Within HSE06 hybrid DFT, O₅Sc₂Zn₂ [R3m, No. 160] is found to have a calculated least direct gap of 4.26 eV and a calculated band gap with spin-orbit coupling of 4.24 eV.

Within r2SCAN shifted to the HSE06 gap, BaAg2TiF8 [P2/m] is found to have an onset of direct absorption at 1 per μm of 3.83 eV, a calculated onset above band gap of 0.09 eV, an onset of direct absorption at 10 per μm of 3.94 eV, a direct absorption at 589 nm of 0.00 per μm and an efficiency of an ideal solar cell 0.5 μm thick by direct absorption of 0.2 %.